With r2SCAN+rVV10, we obtain for amorphous HfO₂ with 2.5 HBr nm⁻² adsorbed on the clean surface (1.20 nm² cell) (remark: a rebuilt layer, which a real surface needn't reach; one patch of a glass that a learned potential made) a mean atoms-in-molecules (AIM) charge by Bader partitioning for added H with O coordination number 1 of 0.61 e and a mean H-O bond length for added hydrogen bonded to 1 O of 0.969 Å.